At the HSE06 hybrid DFT level, interstitial H in SrAs2O6 (P-31m) shows a charge-state transition level (+/-) referenced to the VBM of 4.66 eV and a charge-state transition level (+/-) under the CBM of 0.94 eV.

At the r²SCAN with HSE06 band edges level, the point defect V_{O} in Hg2(AsO4)F (No. 15) (8f position, fractional coordinates 0.14, 0.3, 0.36, with the compound's decomposition products as reservoirs) (remark: further charges may be stable) shows an E_form (EF at midgap) of 0.72 eV.

According to r2SCAN meta-GGA, the (10-1) surface plane of CuAs2 (No. 14) (Cu-terminated, with As beneath, from the bulk band edges) has an electron affinity of 4.23 eV.

According to HSE06 hybrid DFT, the point defect Na_{Mg} in MgO has a charge-state transition level (0/-) referenced to the VBM of 0.28 eV and a charge-state transition level (0/-) under the CBM of 6.26 eV.